Computed values

the gas-phase reaction Ti(NEt2)4 → Ti(NHEt)(NEt2)3 + C2H4 by transition-state theory on r2SCAN-D4//PBE0-D3(BJ) (remark: not checked against measurements) -> base-10 logarithm of the high-pressure limiting rate constant (in s⁻¹) at 200 °C -14.9, base-10 logarithm of the high-pressure limiting rate constant (in s⁻¹) at 300 °C -10.0, base-10 logarithm of the high-pressure limiting rate constant (in s⁻¹) at 400 °C -6.5